Simulation summary

SrBaHf2O6 (P4/mmm); DFT-PBEsol; calculated smallest direct gap: 3.850 eV
CoPt3Ge2Si2 (P4mm); DFT-PBEsol; density of states within about 0.2 eV of the Fermi level: 0.218 states/eV per atom